{"formula": "polar Pca21 ZrO₂ containing 12.5 Al atoms per 100 cation sites and 3.12 compensating vacancies per 100 O sites (dopants successively filling adjacent cation sheets normal to [001])", "case": "mechanically free, Zr₂₈Al₄O₆₂ cell, monodomain, long axis as 1, polarization as 3, sign of P taken from the fluorite reference", "xc": "DFT (LDA)", "remark": "not checked against measurements", "e33 [C/m²]": -1.23, "e31 [C/m²]": -0.83, "e32 [C/m²]": -1.51, "e15 [C/m²]": -0.06, "e24 [C/m²]": 1.07}
{"formula": "HfSiO4", "sg": "I41/amd", "case": "Ge on Hf's site, charge +1, spin 1/2, about C1 symmetry, nucleus: Ge with 6 O at 1.89 to 2.01 Å, part of the defect, 2.91 Å from the atom with the most spin", "xc": "r2SCAN on HSE06 geometries", "remark": "the sign means little, as η is near 1", "⁷³Ge quadrupolar coupling constant [MHz]": -23.5}
{"formula": "Ti substituting for Al at the coincidence interface of Al3Sc(111) with N-terminated TiN(111)", "case": "one solute atom per 0.87 nm², matched at 1:4 surface cells, rotated by 0°, TiN strained by -3.4% and -3.4%", "xc": "RPBE", "remark": "the same calculation in r2SCAN missed its lab check; an idealized interface, with no sites tried inside the TiN; the conductor would break within itself first", "solute-induced change in the work of separation per solute atom in the Rice-Wang model, solute on the TiN side after fracture (negative = embrittling) [eV]": -1.96}
{"formula": "(001)-(2×1) surface of Si, clean away from the reaction site", "case": "reaction AsH* → As* + H* (decomposition of an adsorbed fragment; the group's H moves to a surface Si atom that is two bonds from its site) bridging the two atoms of one dimer (Si and Si), A = 2.36 nm² per surface cell", "xc": "r2SCAN+rVV10", "remark": "this method missed its lab check on barriers; a spin crossing wasn't calculated; the path was followed in a higher electronic state", "activation barrier [eV]": 0.64}
{"formula": "the gas-phase ligand exchange Ir(hfac)(CO)2 + SiH2Cl2 → IrCl(CO)2 + SiH2ClOC(CF3)(CHC(CF3)(O))", "case": "hfac: hexafluoroacetylacetonate", "xc": "transition-state theory with Eckart tunneling on r2SCAN-D4//ωB97X-D3(BJ)", "remark": "not checked against measurements", "log10(k∞/cm³ molecule⁻¹ s⁻¹) at 100 °C": -29.6, "log10(k∞/cm³ molecule⁻¹ s⁻¹) at 200 °C": -26.7, "log10(k∞/cm³ molecule⁻¹ s⁻¹) at 300 °C": -24.7, "log10(k∞/cm³ molecule⁻¹ s⁻¹) at 400 °C": -23.3}
{"formula": "reaction NiCp2(g) + 43/2 O3(g) → Ni(s) + 10 CO2(g) + 7/2 H2(g) + 43/2 O2(g) + 3/2 H2O(g)", "xc": "RPBE//rev-vdW-DF2", "remark": "this method missed its lab check, putting depositions too far uphill", "E_elec(products) − E_elec(reactants) [eV]": -76.34, "Gibbs free energy change at 200 °C for gaseous reactants and products each at 1 bar [eV]": -85.69, "Gibbs free energy change at 300 °C for gaseous reactants and products each at 1 bar [eV]": -87.61, "Gibbs free energy change at 400 °C for gaseous reactants and products each at 1 bar [eV]": -89.49}
{"formula": "gaseous ZnEt(SMe)", "case": "name: ethyl(methanethiolato)zinc", "xc": "G0W0@ωB97X-D3(BJ)//ωB97X-D3(BJ)", "remark": "not checked against measurements", "IE of occupied level 2, numbered from the top with degenerate levels merged [eV]": 9.4, "IE of occupied level 3, numbered from the top with degenerate levels merged [eV]": 10.8, "IE of occupied level 4, numbered from the top with degenerate levels merged [eV]": 12.4, "IE of occupied level 5, numbered from the top with degenerate levels merged [eV]": 12.5, "IE of occupied level 6, numbered from the top with degenerate levels merged [eV]": 12.9, "IE of occupied level 7, numbered from the top with degenerate levels merged [eV]": 14.5}
{"formula": "zinc-blende SiGe", "sg": "F-43m", "case": "vacancy of Ge next to a vacancy of Ge, an ordered alloy, net spin 0 μB at charge 0 and 1 μB at charge -1", "xc": "DD-r2SCAN", "remark": "the same atoms are lower as another defect; the spin is unsure; may be a broken-symmetry spin state; other motions may carry the capture; such barriers missed their lab check, and real ones can be far lower", "activation barrier for capture of an electron at charge 0, Marcus model [eV]": 0.36}
{"formula": "4H-silicon carbide", "sg": "P6₃mc", "case": "C-F pair (C_Si–F_C), 4H polytype, charge +2, spin 1/2, on the hexagonal site of Si and the quasi-cubic site of C, about Cs symmetry, nucleus: Si with 4 C at 1.89 to 1.97 Å, 3.16 Å from the atom with the most spin", "xc": "PBEsol on HSE06 geometries", "remark": "the isotropic part lacks core polarization", "Fermi-contact hyperfine coupling a for silicon-29 [MHz]": -129, "anisotropic part b of the silicon-29 hyperfine interaction (where A∥ = a + 2b) [MHz]": -4.35}
{"formula": "FE KNbO₃ (tetragonal, P4mm, (001) orientation) contacted on both sides by TiN(001) electrodes shorted together", "case": "16 cation planes thick, ending in NbO2 below and KO above, rock-salt TiN strained to fit the film, started as one domain, polarized toward the top interface, polarity named as it started, at the interface that the polarization points away from", "xc": "r2SCAN+rVV10", "remark": "not checked against measurements; the electrode is strained by up to 6.0%; the film split into two opposed domains, so its polarization and field are only means", "interface distance d from the film's terminal cations to the electrode's first atomic layer [Å]": 2.33, "out-of-plane buckling of the electrode's atomic layer adjacent to the film [Å]": 0.18, "Bader charge per unit area of the electrode half nearer the interface [e/nm²]": 1.72, "average net Bader charge of the outermost O in the film [e]": -1.27, "z(outermost O) − z(outermost cations) in the film (z pointing outward) [Å]": 0.24}
{"formula": "InF₃(011̄2) facet", "case": "reaction In(NMe3)2* + 3 F* → In vacancy + InF3(NMe3)2(g) at a top In atom (originally bonded to 6 F), surface area of 1.17 nm² per cell", "xc": "rev-vdW-DF2//r2SCAN+rVV10", "remark": "not checked against measurements; a state may be metastable", "energy required for desorption of the etch product [eV]": 2.27}
{"formula": "HfZrO4", "sg": "Pc", "case": "Si on Hf's site next to W on Hf's site, polar orthorhombic phase, Hf and Zr in alternate (001) planes, charge -1, spin 3/2, about C1 symmetry, nucleus: Hf with 7 O at 2.04 to 2.31 Å, 3.44 Å from the atom with the most spin", "xc": "hybrid DFT (HSE06)", "remark": "hardly checked against measurements for such a metal; the isotropic part lacks core polarization", "¹⁷⁷Hf A-tensor eigenvalue of smallest magnitude [MHz]": 4.57, "¹⁷⁷Hf HFC principal value Aii (second largest in magnitude) [MHz]": 4.85, "largest-magnitude principal value of the ¹⁷⁷Hf hyperfine tensor [MHz]": 5.33}
{"formula": "bare α-Al2O3(0001)", "case": "surface Al atom (bonded to 3 O, and to F of the adsorbate; 0.2 Å above the adsorbate-free surface's top heavy atom) beside intact adsorbed CH2F2, coverage 0.73 per nm²", "xc": "r2SCAN on r2SCAN+rVV10 geometries", "ground-state Bader charge of Al [e]": 2.48, "Q_Bader of Al (final state, incl. core-hole charge) [e]": 2.98}
{"formula": "non-crystalline In–Ga–Zn oxide with [In]:[Ga]:[Zn] = 2:3:1", "case": "O atom (bonded to 1 In, 1 Ga and 1 Zn; 3.02 Å from the defect) at interstitial H (charge +1; as a hydroxyl; nearest metals Zn at 2.3 Å, Zn at 2.4 Å, Ga at 2.4 Å, Ga at 2.5 Å and In at 3.0 Å)", "xc": "HSE06 on r2SCAN geometries", "remark": "such values missed their lab check; a learned potential made the glass", "C_Q(¹⁷O) [MHz]": 4.60}
{"formula": "single N atom on free-standing 1H-WS₂ (monolayer), two S vacancies, one per face, at the shortest possible distance", "xc": "r2SCAN+rVV10", "remark": "barely checked against measurements", "adsorption energy at the most favorable site (isolated-atom reference, positive if exothermic) [eV]": 6.40, "deepest-site energy referenced to half the gas-phase N₂ energy, negative if favorable [eV]": -1.62, "ΔE vs a pristine-sheet adatom (deepest site) [eV]": -5.49}
{"formula": "gaseous Hf(NMe2)3(NSi2H6)⁻", "case": "doublet, anion of: tris(dimethylamido)(disilylamido)hafnium", "xc": "ωB97X-D3(BJ)", "remark": "the ion is at best metastable", "highest Hirshfeld fragment spin population among the dimethylamido ligands": 0.09, "Hirshfeld spin population on the disilylamido ligand": 0.09}